First-principles data

crystal, system, functional, remark, Em for migration 10 Å away from the lowest-energy site [eV]
added La atom in a-Ta2O5, "q = +3 e, averaged over the simulation cells", r2SCAN+rVV10 on r2SCAN geometries, not checked against measurements; a learned potential made the glass; a lower path may be missing, 3.40